Computed values

Task: estimate the HSE06 result for a near-interface O vacancy complexed with 2 H atoms for SiO$_{2}$ on the polar faces of Al$_{0.25}$Ga$_{0.75}$N (1.0 Å into the amorphous SiO2 from interface 1, the metal face, (0001), of Al0.25Ga0.75N against SiO2) (remark: one site in one model; includes a wider rearrangement of the stack; the passivant doesn't stay bonded at the defect; not checked against measurements).
Answer: binding energy (positive if bound) relative to 2 separate atoms of interstitial H 3.8 Å into the amorphous SiO2 (Fermi level at the VBM of Al0.25Ga0.75N) -2.15 eV